DFT results

[DFT-PBEsol] La2AuCuGe2 (P-6m2): ρλ along the c-axis = 196.5 10⁻¹⁶ Ω m², Poisson's ratio from the Hill-averaged bulk and shear moduli = 0.278, polycrystalline longitudinal sound velocity = 4.181 km s⁻¹, S-wave velocity of the polycrystalline material = 2.319 km s⁻¹, θ_D^el = 273.3 K